DFT results

[r2SCAN+rVV10] ordered Ba₀.₇₅Sr₀.₂₅Te₀.₅Se₀.₅ [R3̄m], (011̄5) surface plane: surface energy = 0.6 J/m²
[r2SCAN] NaTiO(OH)₃ [R3̄], (0001) surface plane: surface energy = 0.4 J/m²
[r2SCAN+rVV10] PtRuP8F24 [C2], (111) surface: surface energy = 0.1 J/m²
[r2SCAN+U+rVV10] CuZrTiO5 [P212121], (001) surface: surface energy = 1.5 J/m²
[r2SCAN+rVV10] Cs2AgYBr4Cl2 [I4/mmm], (100) surface: surface energy = 0.3 J/m²
[r2SCAN] HfNi₃Cu₂ [R3m], (101̄4) surface plane, treated as non-magnetic: surface energy = 2.3 J/m²
[r2SCAN] GeAs₂O₅ [Pbcn], (101) surface plane: surface energy = 0.1 J/m²
[r2SCAN] Sr₂VSbO₆ [Pna2₁], (210) surface plane: surface energy = 0.6 J/m²
[r2SCAN] V₆TcRu [I4/mmm], (104) surface plane: surface energy = 3.3 J/m²
[r2SCAN] ScGa2Al [P-3m1], (0001) surface: surface energy = 1.0 J/m²
[r2SCAN+rVV10] La₂Ru [I4/mmm], (107) surface plane: surface energy = 0.8 J/m²
[r2SCAN+rVV10] HoErOs₄ [P6₃mc], (101̄2) surface plane: surface energy = 2.6 J/m²